Within RPBE, a single Ag adatom at an A step (with a square microfacet) of Ag(111) (remark: the same calculation in r2SCAN+rVV10 missed its lab check on barriers) is found to have an activation energy for adatom hopping on the upper terrace of 0.055 eV, a diffusion barrier for hopping along the lower step edge of 0.213 eV, an energy barrier for an adatom at the upper step edge to hop down to the lower terrace of 0.304 eV, a step-edge (Ehrlich–Schwoebel) barrier for interlayer hopping, descent saddle minus terrace saddle of 0.240 eV, an interlayer diffusion barrier by the exchange (push-out) mechanism, from the upper step edge of 0.308 eV and an ESB for descent by exchange (descent transition state relative to terrace transition state) of 0.244 eV.

Within GGA-PBEsol, a single W adatom at a close-packed step of Mo(110) (remark: the same calculation in r2SCAN+rVV10 missed its lab check on barriers) is found to have an activation energy for adatom hopping on the upper terrace of 0.744 eV, a diffusion barrier for hopping along the lower step edge of 0.733 eV, an energy barrier for an adatom at the upper step edge to hop down to the lower terrace of 1.857 eV, a step-edge (Ehrlich–Schwoebel) barrier for interlayer hopping, descent saddle minus terrace saddle of 1.526 eV, an interlayer diffusion barrier by the exchange (push-out) mechanism, from the upper step edge of 0.604 eV and an ESB for descent by exchange (descent transition state relative to terrace transition state) of 0.273 eV.

a single Rh adatom at a B step (with a triangular microfacet), with Sb in every second site of its edge, of Rh(111) was studied in RPBE (remark: the same calculation in r2SCAN+rVV10 missed its lab check on barriers; the adatom is metastable, as it's lower once it enters or rearranges the surface; the added element's arrangement is assumed), where its activation energy for adatom hopping on the upper terrace equals 0.191 eV, its diffusion barrier for hopping along the lower step edge equals 0.576 eV, its energy barrier for an adatom at the upper step edge to hop down to the lower terrace equals 0.576 eV, its step-edge (Ehrlich–Schwoebel) barrier for interlayer hopping, descent saddle minus terrace saddle equals 0.577 eV, its interlayer diffusion barrier by the exchange (push-out) mechanism, from the upper step edge equals 0.298 eV and its ESB for descent by exchange (descent transition state relative to terrace transition state) equals 0.299 eV.

a single Cu adatom at a B step (with a triangular microfacet), with Mn in every second site of its edge, of Cu(111) was studied in GGA-PBEsol (remark: the same calculation in r2SCAN+rVV10 missed its lab check on barriers; the added element's arrangement is assumed), where its activation energy for adatom hopping on the upper terrace equals 0.088 eV, its diffusion barrier for hopping along the lower step edge equals 0.495 eV, its energy barrier for an adatom at the upper step edge to hop down to the lower terrace equals 0.598 eV, its step-edge (Ehrlich–Schwoebel) barrier for interlayer hopping, descent saddle minus terrace saddle equals 0.418 eV, its interlayer diffusion barrier by the exchange (push-out) mechanism, from the upper step edge equals 0.110 eV and its ESB for descent by exchange (descent transition state relative to terrace transition state) equals -0.069 eV.

Within GGA-PBEsol, a single Ru adatom at a B-type step on Ru(0001) (remark: the same calculation in r2SCAN+rVV10 missed its lab check on barriers; functionals disagree on its spin) is found to have an activation energy for adatom hopping on the upper terrace of 0.629 eV, a diffusion barrier for hopping along the lower step edge of 0.675 eV, an energy barrier for an adatom at the upper step edge to hop down to the lower terrace of 0.654 eV, a step-edge (Ehrlich–Schwoebel) barrier for interlayer hopping, descent saddle minus terrace saddle of 0.263 eV, an interlayer diffusion barrier by the exchange (push-out) mechanism, from the upper step edge of 0.636 eV and an ESB for descent by exchange (descent transition state relative to terrace transition state) of 0.246 eV.

a single Al adatom at a step running parallel to the close-packed rows of Al(100) was studied in r2SCAN+rVV10 (remark: this method missed its lab check on barriers), where its activation energy for adatom hopping on the upper terrace equals 0.632 eV, its diffusion barrier for hopping along the lower step edge equals 0.316 eV, its energy barrier for an adatom at the upper step edge to hop down to the lower terrace equals 0.846 eV, its step-edge (Ehrlich–Schwoebel) barrier for interlayer hopping, descent saddle minus terrace saddle equals 0.203 eV, its interlayer diffusion barrier by the exchange (push-out) mechanism, from the upper step edge equals 0.447 eV and its ESB for descent by exchange (descent transition state relative to terrace transition state) equals -0.195 eV.

Within r2SCAN+rVV10, a single Ir adatom at an A-type step on Ir(111) with 50% Cu in the edge row, at every other site (remark: this method missed its lab check on barriers; the added element's arrangement is assumed) is found to have an activation energy for adatom hopping on the upper terrace of 0.520 eV, a diffusion barrier for hopping along the lower step edge of 1.385 eV, an energy barrier for an adatom at the upper step edge to hop down to the lower terrace of 1.132 eV, a step-edge (Ehrlich–Schwoebel) barrier for interlayer hopping, descent saddle minus terrace saddle of 0.525 eV, an interlayer diffusion barrier by the exchange (push-out) mechanism, from the upper step edge of 0.325 eV and an ESB for descent by exchange (descent transition state relative to terrace transition state) of -0.283 eV.